Calculated properties

- skutterudite NiSb₃: PET-OMat-S (machine-learned potential) lowest zone-centre optic mode frequency (negative when imaginary) 60.16 cm⁻¹